A neutral Se vacancy (site 2 of 2) in Sc4SiSe3 [I4/mmm] (32-atom cell) was studied in hybrid DFT (HSE06), where its N(E) within ~0.4 eV of EF equals 0.342 states/eV per atom.